DFT results

PtAu2Al6 (space group I4/mmm) by r2SCAN -> E_f -0.65 eV per atom
monoclinic ZrBi3N (space group P2/m, No. 10), wavelength: 633, thickness: 10 by r2SCAN -> ⟨σ_abs⟩/V over the 400–700 nm band for a small sphere in H₂O 8.7 μm² per μm³, ⟨σ_abs⟩/V over the 700–1350 nm band for a small sphere in H₂O 2.3 μm² per μm³, mean interband contribution to Im ε between 800 and 2500 nm 62.2
cubic Li3Mn3Sn2 (space group Pn-3m, No. 224) by r2SCAN -> magnetic moment per atom 0.51 Bohr magnetons per atom
rhombohedral CaYTa2O3N3 (space group R3, No. 146), gap: G0W0, wavelength: 589, thickness: 500 by G0W0 from r2SCAN -> calculated E_g (G0W0, target gap for shifting the spectrum) 3.25 eV
orthorhombic Sr3SnI2 (space group Immm, No. 71) by r2SCAN+rVV10 -> bulk modulus B_0 23 GPa
Ba16GeO17 (space group P21/m) by r2SCAN+rVV10 -> atomic volume 21.0 A^3/atom
monoclinic TiGeO4 (space group P2/c, No. 13) by HSE06 -> magnetic moment per atom 0.00 Bohr magnetons per atom
orthorhombic K3WN3 (space group Cmcm, No. 63) by r2SCAN -> mass density 4.10 g cm⁻³, formation energy with respect to competing phases -43 meV atom⁻¹, E_coh per atom 4.14 eV per atom